DFT results

We ran WC on In8Au3Pd2 in No. 65 and found that its density of electronic states g(E) within roughly 0.4 eV on either side of the Fermi level is 0.363 states/eV per atom.
We ran PBEsol on double perovskite NbTmBa2O6 and found that its density of electronic states g(E) within roughly 0.4 eV on either side of the Fermi level is 0.721 states/eV per atom, its spin polarisation near the Fermi level is -99.99 % and its max. atomic spin moment ms is 1.820 μ_B.
We ran PBEsol on PtLaSiGe in No. 38 and found that its density of electronic states g(E) within roughly 0.4 eV on either side of the Fermi level is 0.367 states/eV per atom, its isotropic shear modulus μ (Hill approximation) is 55.91 GPa, its Young's modulus (Voigt–Reuss–Hill average) is 144.9 GPa, its maximum phonon frequency at Γ (simulation cell) is 348.4 1/cm, its ΔH_mix relative to LaPtGe2 (Cmcm) and LaPtSi2 (Cmcm) is 9.895 meV per atom and its Poisson's ratio from the Hill-averaged bulk and shear moduli is 0.296.
We ran LDA on S substituting for Cl in Li2IrCl6 in R-3 (16.7% S) and found that its density of electronic states g(E) within roughly 0.4 eV on either side of the Fermi level is 0.318 states/eV per atom, its spin polarisation near the Fermi level is -31.64 %, its net magnetic moment of the simulation cell (spin only) is 1.98 μ_B and its max. atomic spin moment ms is 0.554 μ_B.
When C incorporated on the B sublattice in Rh5CrMg2B2 in No. 127 (1 in 8) is calculated with PBEsol (remark: not the ground state), the density of electronic states g(E) within roughly 0.4 eV on either side of the Fermi level is 0.513 states/eV per atom, the spin polarisation near the Fermi level is 49.66 %, the net magnetic moment of the simulation cell (spin only) is 7.481 μ_B and the max. atomic spin moment ms is 1.953 μ_B.
We ran r²SCAN on CuHf6As2 in No. 157 and found that its density of electronic states g(E) within roughly 0.4 eV on either side of the Fermi level is 0.613 states/eV per atom.
When InPd3Sr2Ge4 in No. 21 is calculated with r2SCAN+SOC, the density of electronic states g(E) within roughly 0.4 eV on either side of the Fermi level is 0.404 states/eV per atom.
We ran HSE06 on In substituting for Ta in Ta3Sn in Pm-3n (1 in 24) and found that its density of electronic states g(E) within roughly 0.4 eV on either side of the Fermi level is 0.577 states/eV per atom.
We ran WC on SnGaCo in No. 216 and found that its density of electronic states g(E) within roughly 0.4 eV on either side of the Fermi level is 0.707 states/eV per atom.
When Co4RuNb in No. 216 is calculated with r2SCAN+rVV10, the density of electronic states g(E) within roughly 0.4 eV on either side of the Fermi level is 0.940 states/eV per atom, the spin polarisation near the Fermi level is -48.16 % and the max. atomic spin moment ms is 1.877 μ_B.
When Cl incorporated on the N sublattice (site 5 of 7) in NbZr3Hf3N7 in No. 8 (1 in 21) is calculated with v2-sregTM, the density of electronic states g(E) within roughly 0.4 eV on either side of the Fermi level is 0.350 states/eV per atom.
When neutral H in an interstitial position in Al5PdY in No. 123 (28-atom cell) is calculated with r2SCAN+SOC, the density of electronic states g(E) within roughly 0.4 eV on either side of the Fermi level is 0.260 states/eV per atom.